Simulation summary

r2SCAN on HSE06 geometries run on wurtzite GaN, Mn-for-Ga substitution complexed with an As-for-N substitution, charge -1, spin 5/2, about C3v symmetry, nucleus: Ga with 4 N at 1.96 to 1.98 Å, 5.66 Å from the atom with the most spin (remark: the isotropic part lacks core polarization; in a test radical the isotropic part was over 25% off the all-electron value) finished: A_iso(⁶⁹Ga) = -1.76 MHz, ⁶⁹Ga anisotropic hyperfine parameter b (A∥ = a + 2b) = 0.23 MHz